DFT results

| Crystal | Space group | Theory | Remark | Formation energy from the elements [eV per atom] |
|---|---|---|---|---|
| Hf2Ta2S3Se5 | Pm | rMS-RPBEl | doubtful: it includes the strain energy of another functional's geometry | -1.03 |
| Sr4MgIn3 | R-3m | DFT-PBEsol | - | -0.37 |
| YScPd2Ga2 | P-3m1 | DFT (r2SCAN) | - | -0.93 |
| MoPt3 | I4/mmm | hybrid DFT (HSE06) | doubtful: it includes the strain energy of another functional's geometry | -0.31 |